Calculated properties

| Formula | Space group | Case | Method | Remark | Result |
|---|---|---|---|---|---|
| zinc-blende GaN | F-43m | -2% biaxial strain in the (110) plane | r²SCAN+D3(BJ) | - | strain energy E_s 12.28 meV per atom; average in-plane stress (tensile positive) -8.702 GPa |
| Ta2SbAsO10 | P-4 | - | rMS-RPBEl | - | volume per atom 13.6 Å³ per atom |
| Ga2Te2Se | I41md | - | PBEsol | doubtful: the cell is unstable against strain in DFT | C11 59.10 GPa; C12 12.77 GPa; C13 5.79 GPa; C33 32.08 GPa; C44 12.79 GPa |
| ZrRu2Zn | P4/mmm | - | BEEF-vdW | - | DOS near E_F (about ±0.2 eV) 1.154 states/eV per atom; ⟨v_F⟩ 2.948 10⁵ m/s; Voigt–Reuss–Hill shear modulus 68.18 GPa; E_VRH 180.7 GPa; C11 259.0 GPa; C12 110.8 GPa |